{"compound": "MoZrTi2Se7Te", "space_group": "Pm, monoclinic", "method": "PBEsol+DMFT", "maximum PM-phase persistent d-shell moment [Bohr magnetons]": 0.781, "maximum instantaneous local moment of a d shell [Bohr magnetons]": 1.984, "effective mass enhancement": 1.448}
{"compound": "Ca12GaAu15", "space_group": "R-3", "method": "HSE06", "density of states within about 0.4 eV of the Fermi energy [states/eV per atom]": 0.374}
{"compound": "In5Hf6Sb (010)", "space_group": "Cmmm, orthorhombic", "system": "13.2 Å thick", "method": "HSE06", "remark": "doubtful: it includes the strain energy of another functional's geometry", "E_surf [J m⁻²]": 1.3}
{"compound": "PtZrSe4", "space_group": "C2/m, monoclinic", "system": "isolated sheet, 2-layer stack", "method": "HSEsol", "calculated direct gap E_g,dir [eV]": 1.128}
{"compound": "SrTl3", "space_group": "Pm-3m", "system": "(111) surface, 8.4 Å film", "method": "PBEsol", "density of states within about 0.2 eV of the Fermi energy [states/eV per atom]": 0.757}
{"compound": "Ga3CuBa", "space_group": "I4mm, tetragonal", "method": "PET-OMat-S (machine-learned potential)", "remark": "without LO-TO splitting", "highest optical phonon frequency at Γ [cm-1]": 163}
{"compound": "GaIn6Ca", "space_group": "P4/mmm, tetragonal", "system": "neutral missing indium atom (site 1 of 2), 32 atoms/cell", "method": "PBEsol", "density of states within about 0.4 eV of the Fermi energy [states/eV per atom]": 0.474}
{"compound": "Zn3Cd3STe5", "space_group": "P1, triclinic", "system": "neutral missing cadmium atom (site 1 of 3), supercell size: 24 atoms, reference: pure elements", "method": "r²SCAN", "defect formation enthalpy ΔH_f [eV]": 2.7}
{"compound": "ErAu4", "space_group": "I4/m", "method": "r²SCAN", "ΔE_f [eV per atom]": -0.7}
{"compound": "V3WSeTe7", "space_group": "Cm, monoclinic", "system": "neutral oxygen interstitial defect, 36 atoms/cell", "method": "r²SCAN", "density of states within about 0.4 eV of the Fermi energy [states/eV per atom]": 0.357, "spin polarization near E_F [%]": 28.83, "total magnetic moment per cell [Bohr magnetons]": 8.678, "highest spin moment of any atom [Bohr magnetons]": 1.283}
{"compound": "Ga2WHf2", "space_group": "P4/mbm, tetragonal", "system": "neutral antisite hafnium on the gallium sublattice, 30 atoms/cell", "method": "r²SCAN", "density of states within about 0.4 eV of the Fermi energy [states/eV per atom]": 0.539}
{"compound": "Pd3TiSr2As4", "space_group": "P-4m2, tetragonal", "system": "barium substituting for strontium, doped with 10% barium", "method": "r²SCAN", "density of states within about 0.4 eV of the Fermi energy [states/eV per atom]": 0.435}
{"compound": "Ga2CuAu3", "space_group": "Pmmn, orthorhombic", "method": "GAM", "density of states within about 0.4 eV of the Fermi energy [states/eV per atom]": 0.318}
{"compound": "Au4PtY5 (101)", "space_group": "P4/mmm, tetragonal", "system": "13.9 Å thick", "method": "HSE06", "WF [eV]": 3.4}
{"compound": "SnHgK2Se4 (001)", "space_group": "I-42m, tetragonal", "system": "10.4 Å thick", "method": "HISS", "electron affinity (EA) [eV]": 5.4}
{"compound": "Heusler FeCo2Si", "system": "niobium substituting for iron, substitution level 1/8", "method": "r²SCAN", "energy of substitution [eV]": 0.6}